Simulation summary

| formula | symmetry | system | functional | remark | result |
|---|---|---|---|---|---|
| elementary step CHNH* + * → CH* + NH* on W(110) | - | - | rev-vdW-DF2 | this method missed its lab check | energy barrier for the surface reaction from the adsorbed initial state 0.51 eV |
| S at the Ru(0001)/TiN(111) coincidence interface with Ti-terminated TiN | - | solute on an Ru site, 1.2 Å from the interface, 1.01 nm²/solute, 16:13 matched surface cells, rotated 13.9°, TiN strained by 0.3%/0.3% | DFT (r2SCAN) | not checked against measurements; an idealized interface, with no sites tried inside the TiN | energy of the segregated solute minus that of the solute on a substitutional site in bulk Ru -1.88 eV |
| amorphous ternary oxide containing indium and gallium in a mole ratio of 2 to 1 | - | O atom (bonded to 4 In; 3.69 Å from the defect) at interstitial H (charge -1; as H on metal; nearest metals In at 1.9 Å, In at 2.0 Å, In at 2.4 Å, Ga at 2.7 Å and Ga at 3.2 Å) | DFT (r2SCAN) | not checked against measurements; a learned potential made the glass; usually not the lowest form at this charge; without the cell's charged background, about 0.2 eV higher per unit of positive charge; with the core hole its sign may differ | O 1s BE shift (initial state only) vs. mean O BE of the defect-free film -0.24 eV; ΔE_B(O 1s, initial state) with respect to the same site in the defect-free cell -0.02 eV |
| gas-phase negative ion formation via e⁻ + HfF₄ → HfF₃ + F⁻ | - | - | B2GP-PLYP-D3(BJ)//ωB97X-D3(BJ) | not checked against measurements | thermodynamic energy threshold E_thr at 0 K 3.56 eV |
| [MnF(OH)(H₂O)₄] species in an aqueous medium | - | octahedral, S = 5/2 | B3LYP-D4/C-PCM with no outer waters | - | maximum harmonic frequency ω_max 3838 1/cm |
| phosphorus segregated at the Rh(111)∥N-terminated wz-AlN(000-1) coincidence interface | - | minimum-energy site, areal solute density 1/0.75 nm⁻², commensurate 4:3 surface cells, θ = 30°, ε(AlN) = -0.1%, -0.1% | DFT (r2SCAN) | an idealized interface, with no sites tried inside the AlN | shortest P–Rh interatomic distance involving the solute 2.31 Å; shortest P–N interatomic distance involving the solute 3.16 Å; Bader charge on the P solute atom 0.19 e; atomic volume of the P solute (Voronoi) 12.7 Å^3 |
| hydroxylated m-ZrO₂(-111) surface (4.5 bridging OH/nm²) | - | reaction Ru(tmm)(CO)3 → RuC7H6O3* (in which its C bonds to the surface's O; Ru(tmm)(CO)3 = tricarbonyl(trimethylenemethane)ruthenium), supercell area 1.33 nm², p_gas = 10 Pa | transition-state theory on optB88-vdW//r2SCAN+rVV10 | r2SCAN+rVV10 missed its lab check on sticking probabilities; the product can fall back, so it assumes a further step that takes 1 s; with estimated vibrations | common logarithm of the net per-site reaction rate in s⁻¹ at 150 °C, competition from other reactions ignored -8.7; common logarithm of the net per-site reaction rate in s⁻¹ at 250 °C, competition from other reactions ignored -9.8; common logarithm of the net per-site reaction rate in s⁻¹ at 350 °C, competition from other reactions ignored -10.5; common logarithm of the net per-site reaction rate in s⁻¹ at 450 °C, competition from other reactions ignored -10.9 |
| bare Ru(0001) | - | reaction HfCp(OMe)3 → C8H13HfO3* + H* (by C-H scission; HfCp(OMe)3 = (cyclopentadienyl)trimethoxohafnium) at a full inhibitor layer of bis(dimethylamino)dimethylsilane (bound by SiMe2(NMe2)2 → SiC6H17N2* + ½ H2; 1.9 per nm²), 1.57 nm² cell, gas at 10 Pa | transition-state theory on optB88-vdW//r2SCAN+rVV10 | not checked against measurements; an unconfirmed saddle; assumes that the H is carried off; with estimated vibrations | common logarithm of the net per-site reaction rate in s⁻¹ at 150 °C, competition from other reactions ignored -7.9; common logarithm of the net per-site reaction rate in s⁻¹ at 250 °C, competition from other reactions ignored -7.6; common logarithm of the net per-site reaction rate in s⁻¹ at 350 °C, competition from other reactions ignored -7.3 |
| HfO2 | Pca21 | vacancy of O next to a vacancy of O, charge +1, spin 1/2, on the O site with 3 Hf at a mean 2.10 Å and the O site with 4 Hf at a mean 2.18 Å, about C1 symmetry, nucleus: O with 4 Hf at 2.12 to 2.29 Å, 2.12 Å from the atom with the most spin | DD-PBE0 on HSE06 geometries | the electron may be partly the host's own | ¹⁷O hyperfine coupling (A_xx + A_yy + A_zz)/3 -9.91 MHz; ¹⁷O anisotropic hfi parameter (A∥ − a)/2 -1.75 MHz; e²qQ/h for ¹⁷O -1.17 MHz; spin density integrated over the atom's Voronoi cell 0.011 electrons |
| α-AlF3(01-12) with one added AlF3 unit | - | reaction Al* + 3 F* + 3 Hacac(g) → Al(acac)3(g) + 3 HF(g) at the added Al atom (originally bonded to 5 F), 1.92 nm² cell | r2SCAN+rVV10 | this method missed its lab check on which materials etch | net reaction energy per atom removed 2.30 eV |
| wurtzite Al₀.₆₇Sc₀.₃₃N containing 8.33 at.% boron relative to total cations | - | (0001) film, +1% epitaxial strain, one Al₂₈Sc₁₆B₄N₄₈ SQS supercell, single-domain state | DFT (r2SCAN) | not checked against measurements | stress-form piezoelectric constant (e33) 2.42 C m⁻²; stress-form piezoelectric constant (e31) -0.72 C m⁻²; stress-form piezoelectric constant (e15) -0.18 C m⁻²; substrate-clamped piezoelectric coefficient (e31,f) -2.33 C m⁻² |
| Ga vacancy with added 2 H near the interface of amorphous Al₂O₃ on amorphous InGa₃Zn₂O₈ | - | depth in a-InGa₃Zn₂O₈ = 2.2 Å, relative to interface 1 | HISS | one site in one model; shallow levels aren't counted; includes a wider rearrangement of the stack | equilibrium charge state for E_F = E_VBM of a-InGa₃Zn₂O₈ 3 e; stable charge q with the Fermi energy at the amorphous InGa₃Zn₂O₈ conduction-band edge -1 e |
| Ir(cyclo[C(CH₂)CHCHCHCH]) on the Ir(111) surface | - | - | optB88-vdW//rev-vdW-DF2 | the same calculation in rev-vdW-DF2 missed its lab check | formation energy w.r.t. Ir(s) + CH₄(g) + H₂(g) 5.85 eV |
| W in place of Ti at the 180° domain wall on (100) in tetragonal PbTiO3 | - | with a and b clamped to SrTiO3, charge +2, defect at (0.5, 0.5, 0.5) of the non-polar parent's cell, one defect per 65 Å² of wall, wall moving held flat | LDA on r2SCAN+rVV10 geometries | not checked against measurements; may not be converged with the cell's length | domain-wall motion barrier without the defect, for the same wall area 0.360 eV |
| polar orthorhombic (Pca21) Hf₀.₅Zr₀.₅O₂ | - | Hf₁₆Zr₁₆O₆₄ SQS supercell, one configuration, matched to the polar phase's (001) plane at 0% biaxial strain, own lowest-energy orientation | r2SCAN+rVV10 | - | effective coordination number of hafnium 6.8; average bond length l_av of Hf 2.133 Å; effective coordination number of zirconium 6.8; average bond length l_av of Zr 2.145 Å; effective coordination number of oxygen 3.4; average bond length l_av of O 2.138 Å |
| InGaZnO4 | P2/m | vacancy of Zn next to interstitial H, with its cations ordered, in its lowest form at each charge | hybrid DFT (HSE06) | not checked against measurements | minimum principal component of the elastic dipole tensor, charge state -1, Fermi level at the valence band maximum (positive for expansion) -7.2 eV; second-largest principal value of the elastic dipole tensor P_ij at q = -1 with the Fermi level at the valence band edge (positive sign for expansion) 0.8 eV; highest principal component of the elastic dipole tensor, P_max (charge state -1, Fermi level at the valence band maximum, positive for expansion of the host) 1.8 eV |